DFT results

PtPd3 (P-6m2), (11-20) surface, 6.8 Å film by TASK -> density of states N(E) averaged over approximately E_F ± 0.2 eV 1.720 states/eV per atom